SiO2(101) (α-cristobalite, 4.9 single silanols/nm²), band of the O-H stretch of weakly hydrogen-bonded OH bonded to Si (the lower in wavenumber of 2 such; one mode per cell) at the reacting site before the step Ga-O-H* + HfCl4 → Ga-O-HfCl3* + HCl (earlier: GaMe3 binds at O-H and loses Me as CH4, then H2O replaces the grafted group's Me with OH, releasing CH4 (twice)), 1.6 nm² surface cell by PBEsol (remark: such values missed their lab check in r2SCAN+rVV10; another conformer than in r2SCAN+rVV10) => harmonic wavenumber 3496 cm-1
hydroxylated m-HfO2(001) (7.6 μ-OH per nm²), band of the Mo-Cl stretch of Cl bonded to Mo (one mode per cell) at the reacting site after the step O-H* + MoO2Cl2 → O-MoO2Cl* + HCl, 1.1 nm² surface cell by r2SCAN+rVV10 (remark: such values missed their lab check in r2SCAN+rVV10; the product may have lower forms; less sure, as it couples to atoms that were held) => harmonic wavenumber 321 cm-1, harmonic wavenumber with D in place of H 319 cm-1